First-principles data

According to HSE06, ScAlO3 [R3c, rhombohedral] has a computed bandgap of 6.7 eV. At the HSE06 level, Ba4PoO6 [R-3c, rhombohedral] shows a computed bandgap of 2.9 eV. At the HSE06 level, Sr2Pa2O7 [Fd-3m, cubic] shows a computed bandgap of 3.0 eV. According to r²SCANh, Cu16CdGa15Se16S15At [P1, triclinic] has a computed bandgap of 1.5 eV.